With r²SCAN with HSE06 band edges, we obtain for a Sr_Ag center in tetragonal AgInS2 (Δμ at the growth limit of lowest defect ΔHf) a ΔHf (EF = E_VBM + Eg/2) of 0.76 eV.
Calculations on MgV6O15 [Cm] with r2SCAN meta-GGA yield a spontaneous magnetization of 0.091 T and a spin polarization at the Fermi level of 100 %.
With r2SCAN meta-GGA, we obtain for a (101)-oriented MgZr3N4 surface [I4/mmm] (MgN-terminated, with ZrN beneath and, on the other side, ZrN-terminated, with ZrN and ZrN beneath) a mean surface energy γ of 2.15 J m⁻² and an average tensile surface stress (τ11 + τ22)/2 of 0.1 N/m.
With r2SCAN meta-GGA, we obtain for a (017)-oriented Ru4Si3 surface [Pnma] (Ru4Si3-terminated, with Ru4Si3 beneath) a mean of the two principal surface stresses (tension positive) of 4.3 N/m.
Calculations on a chemically disordered alloy of Mg1.25Ni0.75V2O7 [P21/c] with r²SCAN+U yield a volume of 11.6 Å^3/atom.
With r2SCAN meta-GGA, we obtain for a (011)-oriented SrAl2S4 surface [Cccm] (terminated by 2 S, with Al beneath, from the bulk band edges) an electron affinity of 2.58 eV.
With r²SCAN+rVV10 with HSE06 band edges, we obtain for Li on Cd's site in Cd2ZnTe2Se [Cmc21] a trap level Et − Ev (-1/0) of 0.06 eV and a trap depth Ec − Et (-1/0) of 1.69 eV.
With HSE06 hybrid DFT, we obtain for interstitial Hg in HgTe [P3221] (remark: further charges may be stable) a trap level Et − Ev (+1/+2) of 0.94 eV, a trap depth Ec − Et (+1/+2) of 0.02 eV, a trap level Et − Ev (0/+1) of 0.95 eV and a trap depth Ec − Et (0/+1) of 0.00 eV.
Calculations on the (101) surface of ErMn2Si2 [I4/mmm] (ending in half a plane of Er over Mn) with r2SCAN meta-GGA yield an outward relaxation of surface Er atoms relative to the slab center of -0.22 angstrom.
Calculations on a (001)-oriented K2NiF4-type Sr2SnO4 surface [I4/mmm] (O-terminated, with Sr beneath) with r2SCAN meta-GGA yield a depth of empty surface states below the conduction band minimum of 0.12 eV and a mean of the two principal surface stresses (tension positive) of 1.5 N/m.
Calculations on a (10-10)-oriented YbB2 surface [P6/mmm] (terminated by half a layer of Yb, with B beneath) with r2SCAN meta-GGA yield an outward relaxation of surface Yb atoms relative to the slab center of 0.07 angstrom.
Calculations on the (11-1) surface of BaW2O6 [C2/m] (ending in 2 O over W) with r²SCAN+U yield a calculated forbidden gap width at the crystal surface of 1.58 eV.
With r²SCAN with HSE06 band edges, we obtain for P on Si's site in Cu2ZnSiTe3S [Cm] an unpaired electron count at charge +1 of 0.00, an unpaired electron count at charge 0 of 1 and an unpaired electron count at charge -1 of 0.00.
With r2SCAN meta-GGA, we obtain for a (21-34)-oriented In6IrO12 surface [R-3] (O-terminated, with In6IrO10 beneath) a surface formation energy of 1.26 J m⁻².
Calculations on Ca2AlO3Br [P4/nmm] with r²SCAN+rVV10 yield a calculated monolayer band gap of 4.57 eV and a calculated minimum direct band gap of the monolayer of 5.33 eV.
Calculations on TaV2O6 [P42/mnm] with r2SCAN meta-GGA yield a NN V–O separation of 1.94 angstrom and a NN Ta–O separation of 1.98 angstrom.